r2SCAN+rVV10 predicts that tin(II) iodide in P42/mmc, tetragonal has a theoretical band gap of 1.49 eV. When SnI2 (C2/m) is measured, the band gap is 2.4 eV.